DFT results

formula & symmetry & case & functional & remark & result \\
\hline
Be$_{2}$GeSiAs$_{4}$ & I$\bar{4}$ & Ge vacancy & r2SCAN with HSE06 band edges & - & transition level above valence band (+1/0) 0.37 eV; transition level below conduction band (+1/0) 0.89 eV; transition level above valence band (0/-2) 1.12 eV; transition level below conduction band (0/-2) 0.13 eV \\
stannite Cu2ZnSiTe4 & I-42m & Cu vacancy & DD-RSH-CAM & - & transition level above valence band (0/-1) 0.04 eV; transition level below conduction band (0/-1) 1.34 eV \\
SnS$_{2}$ & Fd$\bar{3}$m & Sn vacancy & HSE06 & further charges may be stable & transition level above valence band (+4/+2) 0.31 eV; transition level below conduction band (+4/+2) 1.77 eV; transition level above valence band (+2/0) 1.08 eV; transition level below conduction band (+2/0) 1.00 eV \\
Hf$_{3}$SiO$_{8}$ & I$\bar{4}$2m & O vacancy, site 8i at 0.2 0.2 0.42 & r2SCAN with HSE06 band edges & - & transition level above valence band (+2/0) 3.94 eV; transition level below conduction band (+2/0) 2.38 eV; transition level above valence band (0/-1) 5.53 eV; transition level below conduction band (0/-1) 0.79 eV; transition level above valence band (-1/-2) 5.81 eV; transition level below conduction band (-1/-2) 0.50 eV \\